Simulation summary

We ran DFT-r2SCAN on TlCu3S2 (C2/m) and found that its cell volume per atom is 18.0 Å3/atom.